NdNi4In (F-43m): calculated and measured properties

Lattice constant a
- calculated, GGA-PBEsol: 6.992 Å
- lab: 7.118 Å (MgCu4Sn type)